Simulation summary

Q: What does DFT-HSE06 give for AcSrS2F (space group P4/nmm, no. 129)?
A: The computed least direct gap is 2.94 eV.

Q: What does DFT-HSE06 give for Hf3Te2S2Br4 (space group C2/m, no. 12)?
A: The computed band gap is 0.56 eV.